{"compound": "rutile tin(IV) oxide", "system": "yttrium-on-tin substitution", "method": "r²SCAN", "unpaired electrons (charge 0)": 1, "unpaired electrons (charge -1)": 0.0}
{"compound": "amorphous In-Ga-Zn oxide (In:Ga:Zn = 2:1:1)", "system": "Zn atom (bonded to 4 O; 3.62 Å from the defect) at an O vacancy holding one H (charge +1; as H on metal; the missing O was bonded to 1 In, 1 Ga and 1 Zn; nearest metals Zn at 1.7 Å, In at 2.1 Å, Ga at 2.5 Å, Ga at 3.0 Å and Zn at 3.6 Å)", "method": "HSE06 on r2SCAN geometries", "remark": "such values missed their lab check; a learned potential made the glass; includes a lasting rearrangement of the glass", "quadrupole coupling C_Q of ⁶⁷Zn [MHz]": -29.2}
{"compound": "gaseous SnCl3(OPh)⁺", "system": "doublet, cation of: trichloro(phenoxo)tin", "method": "ωB97X-D3(BJ)", "largest Cl-Sn-O angle [degrees]": 104}
{"compound": "elementary step *OH → *H + *O on Rh(211)", "method": "r2SCAN+rVV10//rev-vdW-DF2", "remark": "the same calculation in rev-vdW-DF2 missed its lab check; the slab's lower magnetic state isn't used", "activation barrier from the adsorbed reactant [eV]": 0.99}